Calculated properties

derived from a calculation of effective masses (r2SCAN on HSE06+D3's structure, without spin-orbit coupling) predicts that In₂Te₅ [C2/c, no. 15] has a r²SCAN intralayer electron mass anisotropy ratio (heaviest/lightest direction) of 1 and a minimum in-plane m_e* (r2SCAN) of 0.52 m_e.
r²SCAN gives InAlTe₃ [Cc, no. 9] a density of 4.97 g/cc, a decomposition energy (negative if stable) of 3 meV per atom and a cohesion energy of 3.07 eV atom⁻¹.
HSE06 gives Cs₂PdAs₂ [Cmcm, no. 63] a theoretical smallest direct band-gap energy E_g,dir of 1.78 eV.
r²SCAN predicts that CuCrSnS₄ [P4₁22, no. 91] has a maximum local magnetic moment of 2.73 μB, a saturation magnetization of 0.00 T and an energy of the lowest non-ferromagnetic order relative to the ferromagnetic state of -22 meV per magnetic atom.
PBEsol with the coupling to phonons predicts that CaNi₅Si₂ [Immm, no. 71] has a γ of 12.66 mJ/(mol K²).
a fit to the RPA's screening (on r2SCAN's bands) predicts that AlSiSe₃ [P3̄1m, no. 162] has a range-separation parameter μ of 1.22 Å⁻¹.
r2SCAN+rVV10 gives a (201) slab of Nd₂(CN₂)NCl [Cmmm, no. 65] an E_surf of 0.8 J m-2.
r2SCAN-L gives Ca₂Cu₃Ga₆ [R3̄c, no. 167] an atomic volume of 17 Å³/atom.
r²SCAN predicts that gamma-CuTi-type TiAg (remark: the magnetic order is undecided) has a maximum local magnetic moment of 0.31 μB, a saturation magnetization of 0.00 T, an absolute DOS spin polarization at E_F of 0.00 % and an energy of the lowest non-ferromagnetic order relative to the ferromagnetic state of -1 meV per magnetic atom.
r2SCANh predicts that Zr₃GeO₈ [I4̄2m, no. 121] has an optical dielectric constant of 4.55, a frequency of the softest optical mode at the Brillouin-zone center of 134 1/cm and a highest zone-centre phonon wavenumber with the longitudinal-optical (LO) correction of 814 1/cm.
r²SCAN gives PbGe₂O₆ [P4₂/mnm, no. 136] a G of 96 GPa and a Young's modulus (Y) of 250 GPa.
HSE06 predicts that ZrSeS [P2₁/m, no. 11] has a theoretical smallest direct band-gap energy E_g,dir of 1.50 eV.
Boltzmann equation in r2SCAN, with Si's mass set to 72.6 gives TiSi₂O₆ [C2/c, no. 15] (temperature: 300, mass of: Si, mass: 72.6) an average lattice thermal conductivity at room temperature (BTE, r2SCAN) with the atomic mass of one element changed of 9.92 W/m-K, a largest eigenvalue of κ_lat (r2SCAN, phonon BTE, T = 300 K, one element's mass altered) of 13.54 W/m-K, a lattice thermal conductivity along the least conductive direction at room temperature (BTE, r2SCAN, one element's atomic mass modified) of 8.10 W/m-K, a κ_lat anisotropy ratio (max/min) at room temperature from the r2SCAN phonon BTE with mass substitution on a single element of 1.67, a r2SCAN BTE isotope-pure κ_ph at room temperature, averaged over directions, with one element assigned a different mass of 9.98 W/m-K and an average phonon linewidth-to-frequency ratio at room temperature from the r2SCAN Boltzmann transport equation with the mass of one element modified of 1.30 %.
r2SCAN+rVV10, Reuss's bound at 300 K predicts that Sr₂MnAs₂ [Ibam, no. 72] has a bulk modulus in the Reuss approximation at room temperature from the r2SCAN meta-GGA of 47.6 GPa.
r²SCAN predicts that HfZrGe₄ [Amm2, no. 38] has an atomic volume of 18 Å³/atom.
Boltzmann equation in the hybrid HSE06, with Ga's mass set to 27 predicts that GaSiO₃ [P3̄1m, no. 162] (temperature: 300, mass of: Ga, mass: 27.0) has a ⟨κ_l⟩ (300 K, BTE, HSE06, one element assigned a different mass) of 66.23 W/m-K, a lattice thermal conductivity along the most conductive direction at room temperature from the Boltzmann transport equation (HSE06, atomic mass of one element changed) of 81.57 W/m-K, a HSE06 Boltzmann-transport lattice thermal conductivity κ_l along the poorest-conducting direction at room temperature after mass substitution on one element of 35.56 W/m-K, a κ_ph along the most conductive direction divided by κ_ph along the least conductive at room temperature (Peierls–Boltzmann equation, HSE06, one element's mass artificially changed) of 2.29, an average κ_L without isotope scattering at room temperature (HSE06 BTE, one element's mass modified) of 66.82 W/m-K and an average phonon linewidth-to-frequency ratio at room temperature from the HSE06 Boltzmann transport equation with the mass of one element altered of 0.59 %.
optB86b-vdW predicts that Y₃Th₂ [R3̄m, no. 166] has an atomic volume of 31 Å³/atom.
r²SCAN predicts that Hf3ZrN [P-1] has a net magnetic moment μ of 0.0 μB/atom.
r2SCAN+rVV10 gives TlTeS [P1, no. 1] an E_form of -0.2 eV atom⁻¹.
Boltzmann equation in r2SCAN predicts that Y₂CuGe₄O₁₂ [P1̄, no. 2] (remark: without scattering by spins) has a r2SCAN Boltzmann-transport lattice thermal conductivity anisotropy (highest/lowest direction) at room temperature of 1.45, a lattice thermal conductivity along the least conductive direction at room temperature (BTE, r2SCAN) of 3.26 W/m-K and a BTE-calculated mean phonon thermal conductivity κ_ph at room temperature using the r²SCAN functional of 4.07 W/m-K.
r²SCAN gives KYO2 [R-3m] a maximum zone-center phonon frequency without the nonanalytic correction of 480 1/cm, a wavenumber of the most intense Raman band in the 120–400 cm⁻¹ region of 354 1/cm, a Raman efficiency of the most intense line between 120 and 400 cm⁻¹ of 62.9 10⁻⁹ per cm and steradian, an area of the most intense Raman band in the 120–400 cm⁻¹ range as a percentage of the full-spectrum area of 87 % and a total Raman dS/dΩ (non-LO modes, 120–400 cm⁻¹) of 62.9 10⁻⁹ per cm and steradian.
r²SCAN predicts that Sc₆GeS₃ [C2/m, no. 12] has a r2SCAN logarithmically averaged phonon energy ħω_log of 20.8 meV and an electron–phonon coupling constant times mean square phonon energy in r2SCAN of 195 meV².
r²SCAN predicts that HfTi₂N₄ [Cmcm, no. 63] has a G of 169 GPa and a Young's modulus (Y) of 418 GPa.
r2SCAN+rVV10 gives CuPt-ordered Ga2AsP [R3m] an atomic volume of 21 Å³/atom.